First-principles data

Compound  Symmetry  System  Theory  Remark  Result
gallium monoarsenide (GaAs)  -  Ga-vacancy-assisted migration of Ga-site Sc, zinc-blende, 3- charge state  RPA+ on HSE06's orbitals  this method missed its lab check  3D migration barrier 2.07 eV
InGaAs2  P-4m2  C migration by the interstitial mechanism, ordered zinc-blende, charge +2  r²SCAN  -  migration energy in the (0 0 1) plane 0.94 eV; upper limit on E_mig for 3D diffusion 1.65 eV
gallium mononitride (GaN)  -  interstitial Ca (Caᵢ) diffusion, wurtzite, 2+ charge state  RPA+ on HSE06's orbitals  r2SCAN's value in the smaller cell, where this and the later corrections are taken, differs from the larger cell's by 0.28 eV; this method missed its lab check  diffusion barrier in the (0 0 1) plane 1.40 eV
tungsten(IV) selenide (WSe₂)  P6₃/mmc  interstitial Co (Coᵢ) diffusion, bulk 2H, 1+ charge state, unpaired electrons: 2  r²SCAN  -  migration energy in the (0 0 1) plane 0.59 eV; upper limit on E_mig for 3D diffusion 2.32 eV
tin(IV) oxide (SnO₂)  -  interstitial Mo (Moᵢ) diffusion, rutile, 3+ charge state, unpaired electrons: 3  RPA+ on r2SCAN's orbitals  At the lowest form or the saddle a carrier is only weakly bound, and spreads over much of the supercell; If the spin changes on the way, to 1 unpaired electrons, the barrier in r2SCAN could be as low as 1.38 eV; If the spin changes on the way, to 1 unpaired electrons, the barrier in HSE06 could be as low as 1.51 eV; r2SCAN's gap at that k-point is only 0.22 eV in one structure, and the RPA is unsure at small gaps; r2SCAN's own value at that k-point differs by 0.91 eV from that with the cell's usual sampling, so the defect's levels disperse or its state differs; this method missed its lab check  migration barrier along [1 0 0] 1.88 eV
zinc monoxide (ZnO)  P6₃mc  interstitial Cr (Crᵢ) diffusion, wurtzite, 3+ charge state, unpaired electrons: 3  r²SCAN  -  migration energy in the (0 0 1) plane 1.25 eV
LaMoO4  C2/c  La migration by the vacancy mechanism, charge: 3, path: the easiest  r2SCAN+U on a learned potential's paths  -  activation energy for migration 2.05 eV
aluminium nitride (AlN)  -  interstitial O (Oᵢ) diffusion, wurtzite, neutral charge state  HSE  r2SCAN's value in the smaller cell, where this and the later corrections are taken, differs from the larger cell's by 0.25 eV; this method missed its lab check  3D migration barrier 2.09 eV